Simulation summary

1. Ru(0001), with a quarter layer of O in hcp hollows (2×2), Cl atom (in Cl3Si; bonded to Si; Cl-Si 2.02 Å) of the adsorbed product of the step Si2Cl6 → SiCl3* + SiCl3* (SiCl3 = trichlorosilyl), coverage 0.99 per nm²: RPBE ΔSCF on r²SCAN+rVV10 geometries (remark: not checked against measurements; the product may have lower forms) Cl 2p3/2 binding energy shift relative to Cl bonded to Si in gas-phase Si2Cl6 (work function of the adsorbate-free surface added) -1.17 eV